{"formula": "θ-alumina", "sg": "C2/m", "case": "hafnium atom occupying an aluminum lattice site neighboring a magnesium atom occupying an aluminum lattice site, charge -1, spin 1/2, on the Al site with 6 O at a mean 1.93 Å and the Al site with 6 O at a mean 1.93 Å, about C1 symmetry, nucleus: Mg with 6 O at 1.97 to 2.19 Å, part of the defect, 3.15 Å from the atom with the most spin", "xc": "PBEsol on HSE06 geometries", "²⁵Mg quadrupolar coupling constant CQ [MHz]": 6.04, "integrated spin magnetization in the atom's Voronoi volume [electrons]": 0.000}